When [Ni(HO2)(H2O2)(O2)(H2O)3](aq) (octahedral, quartet, ligand bound by 2 O and 1 OH, protonated at O ×2 and coordinated O; ligand, in any protonation state: peroxide) is calculated with ωB97M-V/SMD//B3LYP-D4 with no outer waters (remark: a ligand is largely a radical, so the oxidation state is only formal), the spin population ρs(Ni) is 1.73.